Computed values

Ac3 La1 (Pm3̄m, no. 221)
functional: DFT-PBEsol
electronic DOS in a window of about ±0.4 eV centered on the Fermi energy: 1.592 states/eV per atom
G_VRH: 18.65 GPa
Young's modulus (Voigt–Reuss–Hill average): 45.28 GPa
enthalpy of mixing ΔH_mix with respect to pure Fm3̄m actinium and Fm3̄m lanthanum: 7.725 meV/atom
VRH Poisson's ratio: 0.214
vL (polycrystal): 2.452 km/s

MAX-phase Ti₂GaN, Hg_Ga, 1 of 8 replaced
functional: DFT-r2SCAN
cell length a: 3.009 Å
c-axis length: 13.33 Å
average distance from the impurity site to the 12 nearest atoms: 2.921 Å
relative change in mean atomic volume: 1.313 %